DFT results

Calculations on B1 yttrium monotelluride with r2SCAN meta-GGA yield a near-Fermi-level density of states (DOS, window half-width ≈ 0.2 eV) of 0.572 states/eV per atom and an average Fermi velocity of 7.987 10⁵ m/s.
Calculations on TaTiIr10 [Pmmm] with SevenNet-0 (machine-learned potential) yield an E_form of -0.45 eV/atom.
Calculations on C6H8FNSe2 [P41] with HSE06+D3 yield a volume of 10.8 Å³ per atom.
Calculations on Pd3InSn2 [P-6m2] with LAK (remark: doubtful: it includes the strain energy of another functional's geometry) yield an E_form of -0.30 eV/atom.
Calculations on NbWGe2Si2 [C2/m] (+1.6% biaxial strain in the (001) plane) with r2SCAN meta-GGA yield a volume of 15.1 Å³ per atom.
With HSE06 hybrid DFT, we obtain for Ba4Ti3Se10 [I4/mmm] a volume of 26.9 Å³ per atom.
Calculations on MgNi2Ga [Fm-3m] with SOGGA yield a near-Fermi-level density of states (DOS, window half-width ≈ 0.4 eV) of 0.570 states/eV per atom.
With PBE+U, we obtain for Pt3CoO4 [Cc] a total magnetic moment per atom of 0.36 μ_B/atom.
Calculations on aluminum tetraoxycarbide [Cmc21] (-0.5% uniaxial strain along [100]) with v2-sregTM yield a 50th-percentile optical transition energy of 9.119 eV.
With DFT (PBEsol), we obtain for ZnHgAs2P2 [P1] (C2 order with 67% unlike pairs) a calculated band gap of 0.00 eV.
With BEEF-vdW, we obtain for ordered Mg0.5Cd0.5O [Pmmn] a volume of 11.9 Å³ per atom.
Calculations on RhFe7 [Fm-3m] with DFT (PBEsol) (remark: doubtful: a reported test of magnetic order or of stability may not show what is said of it) yield a total magnetic moment per atom of 0.40 μ_B/atom.